First-principles data

r2SCAN meta-GGA predicts that recoil-free γ-ray resonance absorption by gold-197 in La₂Pt₃AuSi₄ (space group P4̄m2) has a quadrupolar splitting for Au of -0.99 mm/s, a principal EFG component V_zz at the Au site of -9.31 ×10²¹ V/m² and an EFG asymmetry (Au) of 0.00. r2SCAN meta-GGA predicts that recoil-free γ-ray resonance absorption by gold-197 in Zr₂AuGa₃ (space group Fmmm) has a quadrupolar splitting for Au of 0.88 mm/s, a principal EFG component V_zz at the Au site of 8.33 ×10²¹ V/m² and an EFG asymmetry (Au) of 0.00. r2SCAN meta-GGA predicts that recoil-free γ-ray resonance absorption by iridium-193 in IrSbAs (space group P2₁/c) has a quadrupolar splitting for Ir of 3.10 mm/s, a principal EFG component V_zz at the Ir site of 19.5 ×10²¹ V/m² and an EFG asymmetry (Ir) of 0.42. r2SCAN meta-GGA predicts that recoil-free γ-ray resonance absorption by gold-197 in Mg₃Pd₂Au₂ (space group C2/m) has a quadrupolar splitting for Au of 1.41 mm/s, a principal EFG component V_zz at the Au site of 12.7 ×10²¹ V/m² and an EFG asymmetry (Au) of 0.50. r2SCAN meta-GGA predicts that recoil-free γ-ray resonance absorption by iridium-193 in Ni₂IrPd (space group R3̄m) has a quadrupolar splitting for Ir of 1.31 mm/s, a principal EFG component V_zz at the Ir site of 8.49 ×10²¹ V/m² and an EFG asymmetry (Ir) of 0.00. r2SCAN meta-GGA gives recoil-free γ-ray resonance absorption by gold-197 in La₄Pd₅Au₂ (space group P2/m) a quadrupolar splitting for Au of 3.36 mm/s, a principal EFG component V_zz at the Au site of 30.5 ×10²¹ V/m² and an EFG asymmetry (Au) of 0.49. r2SCAN meta-GGA gives recoil-free γ-ray resonance absorption by iridium-193 in β-IrSn₄ a quadrupolar splitting for Ir of 1.21 mm/s, a principal EFG component V_zz at the Ir site of 7.48 ×10²¹ V/m² and an EFG asymmetry (Ir) of 0.56. r2SCAN meta-GGA gives recoil-free γ-ray resonance absorption by gold-197 in Ag₅AuGa₂ (space group Immm) a quadrupolar splitting for Au of -1.23 mm/s, a principal EFG component V_zz at the Au site of -11.5 ×10²¹ V/m² and an EFG asymmetry (Au) of 0.26. r2SCAN meta-GGA predicts that recoil-free γ-ray resonance absorption by iridium-193 in LuCoIr₂B₂ (space group Cmmm) has a quadrupolar splitting for Ir of 3.42 mm/s, a principal EFG component V_zz at the Ir site of 21.3 ×10²¹ V/m² and an EFG asymmetry (Ir) of 0.51. r²SCAN+rVV10 gives the 197Au Mössbauer spectrum of CsRb2Au3P2 (space group R-3m) a quadrupolar splitting for Au of -6.03 mm/s, a principal EFG component V_zz at the Au site of -56.8 ×10²¹ V/m² and an EFG asymmetry (Au) of 0.06. r2SCAN meta-GGA gives recoil-free γ-ray resonance absorption by gold-197 in La₂CuAuAl₆ (space group P4mm) a quadrupolar splitting for Au of 0.07 mm/s. r2SCAN meta-GGA predicts that recoil-free γ-ray resonance absorption by gold-197 in BaAuIn₂ (space group Cmcm) has a quadrupolar splitting for Au of 1.08 mm/s, a principal EFG component V_zz at the Au site of 9.47 ×10²¹ V/m² and an EFG asymmetry (Au) of 0.67.